DFT results

SnZr₃O₈ in Cm was studied in HSE06, where its average bond length from Sn to its 6 closest atoms equals 2.082 Å and its average bond length from Zr to its 6 closest atoms equals 2.115 Å.
Within HSE06, ZrSnO4 in C2/m is found to have an average bond length from Sn to its 6 closest atoms of 2.070 Å and an average bond length from Zr to its 6 closest atoms of 2.123 Å.